crystal	space group	theory	bulk modulus [GPa]
Nb2RuMo	#12	GGA-PBEsol	241
Li2CdPbBr6	#146	PET-OMat-S (machine-learned potential)	22
Mo2RhC	#194	MACE-MPA-0 (machine-learned potential)	205
Sc4NO3	#221	GGA-PBEsol	202